Computed values

r2SCAN on HSE06 geometries predicts that a scandium–beryllium defect pair (Sc_Si–Be_Si) in 4H-silicon carbide (4H, q = 0, S = 1/2, Si(k)–Si(k) sites, approx. C1 symmetry) has a combined contribution of all beryllium atoms to the net spin magnetisation of 0.10 electrons, a combined contribution of all carbon atoms to the net spin magnetisation of 0.72 electrons, a combined contribution of all scandium atoms to the net spin magnetisation of 0.03 electrons and a combined contribution of all silicon atoms to the net spin magnetisation of 0.15 electrons.
PBEsol on HSE06 geometries gives a substitutional beryllium atom (Be_C) in diamond (carbon) (0 charge state, spin-1, near-Cs symmetry) a combined contribution of all beryllium atoms to the net spin magnetisation of 0.20 electrons and a combined contribution of all carbon atoms to the net spin magnetisation of 1.80 electrons.
HSE06 gives a fluorine–beryllium defect pair (Fᵢ–Be_Ga) in gallium nitride (GaN) (Q = -1, S = 1/2, point group ~Cs) a combined contribution of all beryllium atoms to the net spin magnetisation of 0.00 electrons, a combined contribution of all fluorine atoms to the net spin magnetisation of 0.10 electrons, a combined contribution of all gallium atoms to the net spin magnetisation of 0.00 electrons and a combined contribution of all nitrogen atoms to the net spin magnetisation of 0.90 electrons.